{"compound": "tetragonal P4mm PbTiO3 (001) grown on a SrO-terminated SrRuO3(001) bottom electrode and capped with an Au(001) top electrode, in short circuit", "system": "film of 17 cation planes, TiO2-terminated on both sides, cubic SrRuO3 perovskite and fcc gold adopting the film's in-plane lattice, abrupt single-domain model, polarized away from the top interface", "method": "r2SCAN+rVV10", "remark": "not checked against measurements; the top electrode is strained by up to 5.7%; sensitive to the k-mesh; carriers spilled into the film in r2SCAN+rVV10, so barriers and fields reflect a pinned band edge, not the interface", "D (mid-film) [μC/cm²]": 61.2}
{"compound": "hexagonal wurtzite Zn0.67Mg0.33O(0001) slab between the Al-terminated (001) surfaces of two NiAl electrodes shorted together", "system": "t = 8 cation planes, ordered alloy with the scarcer cation in zigzag chains, NiAl (CsCl structure) with in-plane lattice set to the film's, uniformly polarized", "method": "r2SCAN+rVV10", "remark": "not checked against measurements; an interface reacted; sensitive to the k-mesh; carriers spilled into the film in r2SCAN+rVV10, so barriers and fields reflect a pinned band edge, not the interface", "D (mid-film) [μC/cm²]": 84.9}